{"formula": "Ba(BrO3)2", "sg": "C2/c", "case": "(11-1) surface", "xc": "DFT-r2SCAN", "E_surf [J m⁻²]": 0.31}
{"formula": "calcium imide", "sg": "I4mm, #107", "xc": "DFT-r2SCAN", "magnetic moment per atom [μB per atom]": 0.00}